Simulation summary

At the HSE06 on r²SCAN geometries level, an O atom (bonded to 1 In and 3 Zn; 3.05 Å from the defect) at interstitial H (charge -1; as a hydroxyl; nearest metals Zn at 2.3 Å, Zn at 2.5 Å, Zn at 2.7 Å, In at 2.7 Å and In at 2.7 Å) in amorphous In-Zn oxide (In:Zn = 1:3) (remark: such values missed their lab check; a learned potential made the glass; it may ionize in a larger cell; metals trap two of the electrons, and in HSE06 such forms are almost never as stable as charge +1) shows a C_Q (e²qQ/h) of ¹⁷O of 2.27 MHz.
According to HSE06 on r²SCAN geometries, an O atom (bonded to 4 In; 3.69 Å from the defect) at an O vacancy holding two H (charge +2; as one H on metal and a hydroxyl; the missing O was bonded to 2 In and 2 Zn; nearest metals Zn at 1.9 Å, In at 2.1 Å, Zn at 2.6 Å, In at 3.0 Å and In at 3.6 Å) in amorphous indium zinc oxide with an atomic In:Zn ratio of 1:1 (remark: such values missed their lab check; a learned potential made the glass) has a C_Q (e²qQ/h) of ¹⁷O of -2.67 MHz.
At the HSE06 on r²SCAN geometries level, an O atom (bonded to 3 Ga at 1.88 to 1.92 Å) in Ga$_{2}$O$_{3}$ (amorphous) (melt-quench model no. 7, without defects) (remark: such values missed their lab check; a learned potential made the glass) shows a C_Q (e²qQ/h) of ¹⁷O of 6.54 MHz.
At the HSE06 on r²SCAN geometries level, an O atom (bonded to 3 In and 1 Zn; 3.14 Å from the defect) at interstitial H (charge +1; as a hydroxyl; nearest metals In at 2.6 Å, In at 2.7 Å, In at 3.0 Å, In at 3.1 Å and In at 3.1 Å) in amorphous indium zinc oxide with an atomic In:Zn ratio of 2:1 (remark: such values missed their lab check; a learned potential made the glass; includes a lasting rearrangement of the glass; the sign means little, as η is near 1) shows a C_Q (e²qQ/h) of ¹⁷O of -2.19 MHz.
At the HSE06 on r²SCAN geometries level, an O atom (bonded to 1 Ga and 3 Zn at 1.85 to 2.10 Å) (the 2nd highest in coupling of 3 such) in amorphous gallium zinc oxide with an atomic Ga:Zn ratio of 1:2 (melt-quench model no. 7, without defects) (remark: such values missed their lab check; a learned potential made the glass; the sign means little, as η is near 1) shows a C_Q (e²qQ/h) of ¹⁷O of -2.19 MHz.
At the LAK on r²SCAN geometries level, an O atom (bonded to 2 In, 1 Ga and 1 Zn; 2.44 Å from the defect) at interstitial H (charge -1; as H on metal; nearest metals Zn at 1.9 Å, In at 1.9 Å, Zn at 2.1 Å, Zn at 2.2 Å and In at 3.4 Å) in amorphous In-Ga-Zn-O (In:Ga:Zn = 2:1:3) (remark: such values missed their lab check; a learned potential made the glass; usually not the lowest form at this charge; includes a lasting rearrangement of the glass) shows a C_Q (e²qQ/h) of ¹⁷O of -3.14 MHz.
At the HSE06 on r²SCAN geometries level, an O atom (bonded to 1 In, 1 Ga and 1 Zn; 3.60 Å from the defect) at interstitial H (charge +1; as a hydroxyl; nearest metals Zn at 2.3 Å, In at 2.6 Å, Ga at 2.8 Å, Zn at 2.9 Å and Ga at 2.9 Å) in amorphous In-Ga-Zn oxide (In:Ga:Zn = 1:3:2) (remark: such values missed their lab check; a learned potential made the glass; includes a lasting rearrangement of the glass) shows a C_Q (e²qQ/h) of ¹⁷O of 5.40 MHz.
At the r2SCAN level, an O atom (bonded to 1 In, 1 Ga and 2 Zn; 3.43 Å from the defect) at an O vacancy (charge +2; the missing O was bonded to 1 In, 1 Ga and 1 Zn; nearest metals Zn at 2.4 Å, Ga at 2.8 Å, In at 2.9 Å, Ga at 3.1 Å and Ga at 3.2 Å) in amorphous In-Ga-Zn-O (In:Ga:Zn = 1:2:1) (remark: such values missed their lab check; a learned potential made the glass) shows a C_Q (e²qQ/h) of ¹⁷O of 4.08 MHz and an EFG tensor asymmetry of 0.44.
At the HSE06 on r²SCAN geometries level, an O atom (bonded to 2 Ga and 1 Zn; 3.61 Å from the defect) at interstitial H (charge -1; as a hydroxyl; nearest metals Zn at 2.5 Å, Ga at 2.5 Å, Ga at 2.6 Å, Ga at 2.6 Å and Ga at 2.8 Å) in amorphous gallium zinc oxide with an atomic Ga:Zn ratio of 5:1 (remark: such values missed their lab check; a learned potential made the glass; metals trap two of the electrons) shows a C_Q (e²qQ/h) of ¹⁷O of 5.80 MHz.
According to r2SCAN, an O atom (bonded to 4 In; to 3 In without the defect; 3.92 Å from the defect) at interstitial H (charge -1; as a hydroxyl; nearest metals In at 2.5 Å, In at 2.6 Å, In at 2.6 Å, In at 2.7 Å and In at 3.0 Å) in In$_{2}$O$_{3}$ (amorphous) (remark: such values missed their lab check; a learned potential made the glass; it may ionize in a larger cell; metals trap two of the electrons, and in HSE06 such forms are almost never as stable as charge +1; includes a lasting rearrangement of the glass) has a C_Q (e²qQ/h) of ¹⁷O of 2.76 MHz and an EFG tensor asymmetry of 0.22.
At the HSE06 on r²SCAN geometries level, an O atom (bonded to 2 In and 1 Ga; 3.76 Å from the defect) at an O vacancy holding two H (charge 0; as two H on metals; the missing O was bonded to 3 In and 1 Zn; nearest metals In at 2.2 Å, Zn at 2.2 Å, In at 2.3 Å, In at 2.5 Å and Ga at 3.2 Å) in amorphous In-Ga-Zn-O (In:Ga:Zn = 4:1:1) (remark: such values missed their lab check; a learned potential made the glass) shows a C_Q (e²qQ/h) of ¹⁷O of 5.53 MHz.
At the LAK on r²SCAN geometries level, an O atom (bonded to 2 Ga and 1 Zn; 3.05 Å from the defect) at an O vacancy (charge 0; the missing O was bonded to 2 Ga and 1 Zn; nearest metals Ga at 1.5 Å, Ga at 1.6 Å, Zn at 1.6 Å, Zn at 3.7 Å and Ga at 3.8 Å) in amorphous Ga-Zn oxide (Ga:Zn = 2:1) (remark: such values missed their lab check; a learned potential made the glass) shows a C_Q (e²qQ/h) of ¹⁷O of -4.02 MHz.
According to LAK on r²SCAN geometries, an O atom (bonded to 2 In and 1 Ga; 3.48 Å from the defect) at interstitial H (charge -1; as a hydroxyl; nearest metals Ga at 2.3 Å, Ga at 2.4 Å, In at 2.6 Å, In at 2.8 Å and Ga at 3.0 Å) in amorphous indium gallium oxide with an atomic In:Ga ratio of 2:1 (remark: such values missed their lab check; a learned potential made the glass; it may ionize in a larger cell; metals trap two of the electrons, and in HSE06 such forms are almost never as stable as charge +1; includes a lasting rearrangement of the glass) has a C_Q (e²qQ/h) of ¹⁷O of 5.42 MHz.
At the HSE06 on r²SCAN geometries level, an O atom (bonded to 2 Ga and 1 Zn at 1.82 to 2.02 Å) in amorphous In-Ga-Zn-O (In:Ga:Zn = 1:3:6) (melt-quench model no. 8, without defects) (remark: such values missed their lab check; a learned potential made the glass) shows a C_Q (e²qQ/h) of ¹⁷O of 5.96 MHz.
At the LAK on r²SCAN geometries level, an O atom (bonded to 3 In and 1 Zn; 3.23 Å from the defect) at interstitial H (charge +1; as a hydroxyl; nearest metals Zn at 2.4 Å, Zn at 2.5 Å, Zn at 2.6 Å, Zn at 2.7 Å and In at 2.7 Å) in amorphous In-Zn oxide (In:Zn = 1:2) (remark: such values missed their lab check; a learned potential made the glass; the sign means little, as η is near 1) shows a C_Q (e²qQ/h) of ¹⁷O of -1.32 MHz.
At the LAK on r²SCAN geometries level, an O atom (bonded to 2 Ga and 1 Zn; 3.59 Å from the defect) at interstitial H (charge -1; as a hydroxyl; nearest metals Ga at 2.3 Å, Zn at 2.6 Å, Ga at 2.6 Å, In at 2.8 Å and Zn at 2.9 Å) in amorphous In-Ga-Zn-O (In:Ga:Zn = 1:4:1) (remark: such values missed their lab check; a learned potential made the glass; metals trap two of the electrons, and in HSE06 such forms are almost never as stable as charge +1; includes a lasting rearrangement of the glass) shows a C_Q (e²qQ/h) of ¹⁷O of 4.29 MHz.
At the HSE06 on r²SCAN geometries level, an O atom (bonded to 2 In and 2 Zn; 3.31 Å from the defect) at an O vacancy holding one H (charge -1; as H on metal; the missing O was bonded to 1 In, 1 Ga and 2 Zn; nearest metals Zn at 1.8 Å, Zn at 1.9 Å, Ga at 2.1 Å, In at 2.4 Å and In at 3.4 Å) in amorphous In-Ga-Zn-O (In:Ga:Zn = 2:3:1) (remark: such values missed their lab check; a learned potential made the glass; metals trap two of the electrons, and in HSE06 such forms are almost never as stable as charge +1) shows a C_Q (e²qQ/h) of ¹⁷O of -1.67 MHz.
At the r2SCAN level, an O atom (bonded to 1 In, 1 Ga and 1 Zn; 3.15 Å from the defect) at interstitial H (charge -1; as a hydroxyl; nearest metals Zn at 2.4 Å, Zn at 2.5 Å, Ga at 2.9 Å, Ga at 3.2 Å and In at 3.3 Å) in amorphous In-Ga-Zn oxide (In:Ga:Zn = 3:1:2) (remark: such values missed their lab check; a learned potential made the glass; it may ionize in a larger cell; metals trap two of the electrons, and in HSE06 such forms are almost never as stable as charge +1; includes a lasting rearrangement of the glass) shows a C_Q (e²qQ/h) of ¹⁷O of 5.26 MHz and an EFG tensor asymmetry of 0.08.
According to HSE06 on r²SCAN geometries, an O atom (bonded to 1 In, 1 Ga and 1 Zn at 1.81 to 2.13 Å) in amorphous In-Ga-Zn-O (In:Ga:Zn = 1:1:4) (melt-quench model no. 5, without defects) (remark: such values missed their lab check; a learned potential made the glass) has a C_Q (e²qQ/h) of ¹⁷O of 4.98 MHz.
At the r2SCAN level, an O atom (bonded to 1 In and 3 Zn; 3.58 Å from the defect) at an O vacancy holding one H (charge -1; as H on metal; the missing O was bonded to 1 In, 1 Ga and 2 Zn; nearest metals Ga at 1.5 Å, Zn at 1.9 Å, In at 2.0 Å, Zn at 2.7 Å and Zn at 2.8 Å) in amorphous In-Ga-Zn oxide (In:Ga:Zn = 5:1:6) (remark: such values missed their lab check; a learned potential made the glass; it may ionize in a larger cell; metals trap two of the electrons, and in HSE06 such forms are almost never as stable as charge +1) shows a C_Q (e²qQ/h) of ¹⁷O of -4.64 MHz and an EFG tensor asymmetry of 0.29.
At the HSE06 on r²SCAN geometries level, an O atom (bonded to 2 In and 2 Ga; 3.89 Å from the defect) at an O vacancy holding two H (charge +2; as one H on metal and a hydroxyl; the missing O was bonded to 2 In and 2 Ga; nearest metals Ga at 2.0 Å, In at 2.3 Å, Ga at 2.3 Å, In at 3.0 Å and In at 3.3 Å) in amorphous indium gallium oxide with an atomic In:Ga ratio of 1:1 (remark: such values missed their lab check; a learned potential made the glass) shows a C_Q (e²qQ/h) of ¹⁷O of -3.57 MHz.
According to HSE06 on r²SCAN geometries, an O atom (bonded to 3 In and 1 Zn; 3.02 Å from the defect) at an O vacancy (charge 0; the missing O was bonded to 3 In and 1 Zn; nearest metals In at 2.0 Å, In at 2.1 Å, Zn at 2.5 Å, In at 2.7 Å and Zn at 2.9 Å) in amorphous In-Ga-Zn-O (In:Ga:Zn = 3:1:1) (remark: such values missed their lab check; a learned potential made the glass; it may ionize in a larger cell) has a C_Q (e²qQ/h) of ¹⁷O of 2.65 MHz.
According to r2SCAN, an O atom (bonded to 2 In and 2 Zn; 3.98 Å from the defect) at an O vacancy holding one H (charge +1; as H on metal; the missing O was bonded to 2 In and 1 Ga; nearest metals In at 2.0 Å, Ga at 2.0 Å, In at 2.1 Å, Ga at 3.2 Å and Zn at 3.6 Å) in amorphous In-Ga-Zn-O (In:Ga:Zn = 2:1:2) (remark: such values missed their lab check; a learned potential made the glass; includes a lasting rearrangement of the glass) has a C_Q (e²qQ/h) of ¹⁷O of 2.97 MHz and an EFG tensor asymmetry of 0.45.
At the r2SCAN level, an O atom (bonded to 4 In at 2.09 to 2.34 Å) in amorphous In-Ga oxide (In:Ga = 3:1) (defect-free, quenched sample 6) (remark: such values missed their lab check; a learned potential made the glass) shows a C_Q (e²qQ/h) of ¹⁷O of 2.76 MHz and an EFG tensor asymmetry of 0.68.